Calculated properties

BiCaBa (space group I4/mmm) by r²SCAN+rVV10 => net spin moment 0.0 μB/atom
Ga₅AgS₈ (space group P4̄) by r²SCAN, on the structure from HSE06, of the electrons alone, at long wavelengths => refractive index n (r2SCAN) 2.452, Δn (r2SCAN) 0.035